First-principles data

formula; space group; functional; remark; highest phonon wavenumber at q = 0 (without LO–TO splitting) [1/cm]
Nb₂Mo₃ intermetallic; C2/m; MACE-MPA-0 (machine-learned potential); without LO-TO splitting; 242
AlGa₂PSb₂; P3m1; PET-OMAD-S (machine-learned potential); without LO-TO splitting; 339
CoAl₂ intermetallic; P3̄m1; DFT-PBEsol; without LO-TO splitting; 346
ScAlO3; R-3; DFT-PBE; without LO-TO splitting; 676
zirconium tin sulfide ZrSn₃S₈; P2/m; MACE-MPA-0+D3(BJ) (machine-learned potential); without LO-TO splitting; 324
Pb6S5Se; C2/m; PET-OMat-S (machine-learned potential); without LO-TO splitting; 214
NiAg2Al3; P4/mmm; PET-OMat-S (machine-learned potential); without LO-TO splitting; 309
Al₂NP; P3m1; DFT-PBE; without LO-TO splitting; 627